First-principles data

| Formula | Symmetry | System | Method | Remark | Result |
|---|---|---|---|---|---|
| Mn3FeAl4 | P4/mmm | biaxial ε_∥ = -1.5%, (110) plane | HSE03 | doubtful: it relaxed to a cell whose proportions differ from the given one's by over 8% | N(E) within ~0.2 eV of E_F 0.409 states/eV per atom; spin polarization near E_F -52.71 %; maximum spin magnetic moment on a single atom 3.834 μ_B; E_strained − E_unstrained 10.94 meV/atom; mean in-plane normal stress in the tension-positive convention -3.939 GPa |
| GaBAsSb | Pmm2 | - | DFT (r2SCAN) | - | formation energy from the elements 0.10 eV per atom |
| Mg2Si | Fm-3m | -1% biaxial strain in the (001) plane | DFT (r2SCAN) | - | lowest optical phonon frequency at Γ (imaginary shown as negative) 263.4 1/cm |
| CaIn2GaAl | I-4m2 | - | r2SCAN+SOC | - | formation energy from the elements -0.25 eV per atom |
| ordered Sr0.5Ca0.5Co2Ge2 | Cmmm | - | HSEsol | - | calculated bandgap 0.00 eV |
| YCuTeS | Cm | - | PET-MAD-S 1.6 (machine-learned potential) | - | Hill-averaged shear modulus G_H 30.51 GPa; Young's modulus (Voigt–Reuss–Hill average) 79.14 GPa; Γ-point frequency of the computational cell's topmost phonon branch 302.7 1/cm; formation energy referenced to the P3m1 phases of YCuS2 and YCuTe2 30.87 meV/atom; polycrystalline Poisson's ratio ν (Hill average) 0.297; longitudinal sound velocity v_l (polycrystalline) 4.430 km s⁻¹ |
| Hf2Ge | I4/mcm | shear strain of +4.5% between the [001] and [110] directions | DFT-PBEsol | - | lowest optical phonon frequency at Γ (imaginary shown as negative) 92.92 1/cm |
| TiPtS2Se2 | P-3m1 | 6 GPa | r2SCAN+D3(BJ) | - | lowest optical phonon frequency at Γ (imaginary shown as negative) 54.69 1/cm |
| Mo6PtGa | Pm-3 | - | HISS+SOC | - | atomic volume 14.9 Å³ per atom |
| Hf2ZrAl3 | Cmmm | - | DFT (r2SCAN) | - | density 7.785 g cm⁻³; nearest-neighbor distance averaged over all atoms 2.961 Å; a 4.244 Å; lattice parameter b 12.77 Å; lattice constant c 4.167 Å; Al-site bond length averaged over the 12 nearest neighbours 2.985 Å |
| ScBiAl2O6 | R3 | - | hybrid DFT (HSE06) | - | calculated bandgap 4.19 eV |
| CdPtAgAu5 | Immm | - | r2SCAN+rVV10 | doubtful: it includes the strain energy of another functional's geometry | formation energy from the elements -0.08 eV per atom |
| SrO2 | C2/c | biaxial ε_∥ = -0.75%, (001) plane | PET-OMat-S (machine-learned potential) | - | isotropic average of the lattice thermal conductivity tensor at room temperature 5.350 W/mK; lattice thermal conductivity (κ_xx + κ_yy + κ_zz)/3 at room temperature with one isotope per element 5.361 W/mK |
| In3Al3GaSbAs6 | Cm | - | hybrid DFT (HSE06) | - | formation energy from the elements -0.43 eV per atom |
| CsK3AuCl3 | Pm-3m | - | DFT-PBEsol | - | formation energy referenced to the Pm-3m phases of K4AuCl3 and Cs4AuCl3 25.27 meV/atom; polycrystalline Poisson's ratio ν (Hill average) 0.290; longitudinal sound velocity v_l (polycrystalline) 2.807 km s⁻¹; transverse sound velocity v_t of the polycrystalline aggregate 1.526 km s⁻¹; θ_D^el 154.5 K |
| YInGaAlAs4 | Pm | - | PET-OMAD-S (machine-learned potential) | - | formation energy from the elements -0.42 eV per atom |